DFT results

crystal  symmetry  case  theory  remark  result  experiment
trigonal La2O3(0001) on α-GaGeTe(0001)  -  -  r2SCAN+rVV10 with HSE06 band edges  -  valence band offset (film relative to the substrate) -1.22 eV; conduction band offset (film relative to the substrate) 3.25 eV  -
C2/m AlWO4(20-1) on F-43m CdS(110)  -  -  r2SCAN+rVV10 with HSE06 band edges  -  valence band offset (film relative to the substrate) -1.23 eV; conduction band offset (film relative to the substrate) -1.01 eV  -
I4/mmm Bi2O2Te(112) on P42/nmc ZrO2(001)  -  -  r2SCAN+rVV10 with HSE06 band edges  -  valence band offset (film relative to the substrate) 3.77 eV; conduction band offset (film relative to the substrate) -1.72 eV  -
orthorhombic Pd2B(101) deposited on pyroxene-type BiGaO3(001)  -  -  r2SCAN+rVV10  -  d_min (film–substrate) 1.31 angstrom; interfacial dipole -0.295 eV  -
Ba2Nb5O9  P4/mmm  -  r²SCAN  -  total magnetic moment per atom 0.00 μB/atom  -
fcc Al(110) deposited on tetragonal Zn3P2(100), coincidence cell 2  -  -  r2SCAN+rVV10  this method failed a lab check: work of separation  work per unit area to separate the interface into two free surfaces 1.31 J/m2  -
Pt2Ge on InAs(001)  -  -  r2SCAN with HSE06 band edges  this method failed a lab check: a barrier's change between two contacts on one III–V crystal; this method failed a lab check: a barrier's change between two nitrides or other such compounds on Si or Ge  φBn -0.367 eV; φBp 0.616 eV  -
orthorhombic ZrPtGe(001)/tetragonal YPO4(100) stack  -  -  r2SCAN+rVV10 with HSE06 band edges  this method failed a lab check: a barrier's change between two metals on one substrate  φBn 3.67 eV; φBp 4.20 eV  -
NaOCN  Cm  no spin  r²SCAN  -  cell volume per atom 13.7 Å^3/atom  -
fcc Au(111) deposited on cubic Na2S(111)  -  -  r2SCAN+rVV10  this method failed a lab check: work of separation  work per unit area to separate the interface into two free surfaces 0.594 J/m2  -
GaN covered by ErLaO3  -  -  r2SCAN with hybrid band edges  a learned potential made the glass; this method failed a lab check: barrier for electrons; 4f levels left out  conduction band discontinuity (insulator relative to the semiconductor) 1.67 eV  -
rhombohedral Ga2O3(01-12) on tetragonal Ba4As2O(001)  -  -  r2SCAN+rVV10 with HSE06 band edges  -  valence band offset (film relative to the substrate) -2.73 eV; conduction band offset (film relative to the substrate) 0.770 eV  -
cubic LaTe(100) deposited on tetragonal InGaAs2(100) [zincblende (110)]  -  -  r2SCAN+rVV10  this method failed a lab check: work of separation  work per unit area to separate the interface into two free surfaces 0.974 J/m2  -
fcc Pd(100) deposited on tetragonal BaAl2Te4(100)  -  -  r2SCAN+rVV10  this method failed a lab check: work of separation  work per unit area to separate the interface into two free surfaces 2.17 J/m2  -
fcc Au(100) deposited on cubic YP(100)  -  -  r2SCAN+rVV10  -  work per unit area to separate the interface into two free surfaces 1.70 J/m2; d_min (film–substrate) 2.49 angstrom; ΔΦ (film relative to the substrate) 1.14 eV  -
tetragonal MoSi2(110) deposited on β-YSF(0001)  -  -  r2SCAN+rVV10  -  d_min (film–substrate) 1.83 angstrom; interfacial dipole -0.429 eV  -
cubic Ca(110) deposited on rhombohedral BiAlO3(11-20)  -  -  r2SCAN+rVV10  -  d_min (film–substrate) 2.17 angstrom  -
orthorhombic SrCO3(001) deposited on cuprite Cu2O(111)  -  -  r2SCAN+rVV10  -  work per unit area to separate the interface into two free surfaces 0.922 J/m2; d_min (film–substrate) 1.89 angstrom; interfacial dipole -2.81 eV  -
cubic ScAl3(100) deposited on tetragonal ZnF2(110)  -  -  r2SCAN+rVV10  this method failed a lab check: work of separation  work per unit area to separate the interface into two free surfaces 1.05 J/m2  -
Au(111) on TiO2(101) (anatase structure)  -  -  r2SCAN+rVV10  this method failed a lab check: a work of adhesion's change between two substrates  reversible work per unit area to separate the interface into two free surfaces 0.580 J/m2; work of adhesion Wad (at most 2γ_metal) 0.576 J/m2; contact angle 122 degrees  Au on TiO2: work of adhesion 0.54 J/m² ((110) face, solid metal particles, ultrahigh vacuum, GISAXS particle shape)
cubic AlP(110) deposited on cubic PbTe(110)  -  -  r2SCAN+rVV10  -  work per unit area to separate the interface into two free surfaces 0.583 J/m2; d_min (film–substrate) 2.70 angstrom; interfacial dipole 0.927 eV  -
bilayer with MgI2 on top of MoS2  -  -  r2SCAN+rVV10 with HSE06 band edges  this method failed a lab check: barrier for holes  valence band offset (bottom layer relative to the top layer) 0.517 eV  -
AlxGa1−xN (x = 0.8125)/InxAl1−xN (x = 0.25), (10−10) orientation, at the in-plane lattice constant of Al0.5625Ga0.4375N  -  -  HSE06 + spin-orbit coupling  -  computed band gap of the first layer 4.99 eV  -
tetragonal SnO2(110) on TiO2(100) (P42/mnm), coincidence cell 2  -  -  r2SCAN+rVV10 with HSE06 band edges  -  valence band offset (film relative to the substrate) -0.644 eV; conduction band offset (film relative to the substrate) -1.17 eV  -